DFT results

[r²SCAN shifted to the HSE06 gap] PtGeTe [Pca21]: refractive index at long wavelengths = 4.90, electronic permittivity = 24.0, refractive index at 589 nm = 5.47, birefringence at long wavelengths = 0.113, birefringence at 589 nm = 0.326, onset of direct absorption at 1 per μm = 0.90 eV
[r²SCAN+U shifted to the HSE06 gap] PaTaVO6 [P-31c]: refractive index at long wavelengths = 2.21, electronic permittivity = 4.88, refractive index at 589 nm = 2.35, birefringence at long wavelengths = 0.218, birefringence at 589 nm = 0.234, onset of direct absorption at 1 per μm = 2.57 eV